First-principles data

| Crystal | Symmetry | Case | Method | Remark | Result |
|---|---|---|---|---|---|
| Ga2NSb | Cm | - | r2SCAN meta-GGA | - | mean distance from the N site to its 4 nearest neighbours 1.966 Å |
| VCo | Pm-3m | - | GGA-PBEsol | - | formation energy 0.0 eV per atom |
| K2MgH3F | Immm | external pressure of 1.5 GPa | GGA-PBEsol | - | calculated smallest direct gap 3.863 eV |
| W3MoSe4Te4 | Pmm2 | - | HSE06 hybrid DFT | doubtful | hole mass (harmonic mean over directions) 1.086 m_e |